Calculated properties

We ran RPBE//r²SCAN+rVV10 on the ligand transfer Cl* + Ga(CH3)3 → CH3* + GaCl(CH3)2, which hands CH3 to a top Hf atom (originally bonded to 4 O and 3 Cl) on chlorinated monoclinic HfO2(-111) surface at a Cl coverage of 9.2 nm⁻² (1.31 nm^2 surface supercell) (remark: not checked against measurements; includes the strain of a crowded layer) and found that its adsorption energy before reaction (negative if bound) is 0.23 eV.

When a lone Au adatom on an octahedrally coordinated (1T) SnS2 monolayer is calculated with r²SCAN+rVV10 (remark: this method missed its lab check on metal adatoms; may depend on the cell and k-mesh), the adsorption energy from the free atom (negative if bound) is -1.916 eV.

We ran hybrid DFT (HSE06) on Ge-on-Ga substitution near the Si3N4/polar GaN interfaces (Ga-face GaN(0001)/Si3N4, interface no. 1, 3.2 Å on the GaN side) (remark: one site in one model; one charge is only metastable; this method missed its lab check) and found that its transition level above valence band of GaN (+1/0) is 3.63 eV and its transition level above valence band of GaN (+1/-1) is 3.39 eV.

When a bilayer of GaSe-type GaInS2 (S-In-Ga-S from the bottom) on SnS2 in AbC BccB stacking (stacking listed bottom to top, anions in uppercase, layers strained to a common in-plane lattice constant) is calculated with HSE06 on r²SCAN+rVV10 geometries (remark: not checked against measurements), the computed band gap is 2.06 eV.